* Ga2GeSiO7 [No. 8]: MACE-MPA-0 (machine-learned potential) atomic volume 11.4 Å³/atom
* WMoO6 [P4mm], at 9 GPa: GGA-PBE computed E_g^dir 0.190 eV
* TaWAs2 [Pmm2]: BLYP computed bandgap 0.00 eV
* InGa2AlO6 [No. 146], uniaxially strained by +3% along [0001], zero transverse strain: GGA-PBEsol strain energy 7.704 meV atom⁻¹, axial stress under uniaxial loading (tensile positive) 8.876 GPa
* In2ZrN2S2 [No. 187], at 2 gigapascals: GGA-PBE volume change -1.758 %
* TiSe2 [P63/mmc], at 2 GPa: DFT-LDA (remark: doubtful) electronic DOS in a window of about ±0.2 eV centered on the Fermi energy 0.358 states/eV per atom
* GeSSe [No. 24]: MACE-MPA-0 (machine-learned potential) G_VRH 12.93 GPa, Young's modulus E in the Hill approximation 32.17 GPa, ν_VRH 0.244, aggregate compressional wave velocity V_P 3.180 km/s, transverse wave speed c_T in a polycrystalline solid 1.851 km/s, θ_D from the mean sound velocity 203.9 K
* MoReSe4, sheet: GGA-PBEsol heat of formation -0.42 eV/atom
* GeSi3C3Sn [P3m1]: GGA-PBEsol length of lattice vector a 3.353 Å, cell length c 11.42 Å, D_calc 4.657 g/cc, average nearest-neighbour interatomic distance 1.959 Å, minimum first-shell distance around Si 1.873 Å, first-shell Si bond distance (max.) 2.017 Å
* BaSnS2 [No. 166], with the lattice vectors of PbSnS2: r2SCAN meta-GGA computed bandgap 1.13 eV; vs measured: unstrained BaSnS2 (monoclinic, P21/c): band gap = 2.4 eV
* TaNbMo2S8 [No. 44]: rev-vdW-DF2 atomic volume 18.5 Å³/atom
* Mo2S3Se [No. 156], (0001) plane strained biaxially by +1.5%: DFT-LDA electron effective mass m* 0.61 m₀
* cadmium(II) iodide, atomically thin sheet, under an in-plane biaxial strain of -3%: GGA-PBEsol lowest optical-branch frequency at the BZ center (negative for an imaginary mode) 52.37 cm-1
* InGa2N3 [No. 119], biaxially strained by +2% in the (001) plane, cell otherwise fixed: GW (G0W0@PBE) computed bandgap 1.17 eV
* WMo [No. 65], (010) plane strained biaxially by +1.5%: GGA-PBE electronic DOS in a window of about ±0.2 eV centered on the Fermi energy 0.542 states/eV per atom, Fermi-surface average of v_F 7.708 10⁵ m/s, half-trace of the in-plane stress tensor (compression negative) 6.783 GPa
* YScInN3 [Imm2]: GGA-PBE computed E_g^dir 1.512 eV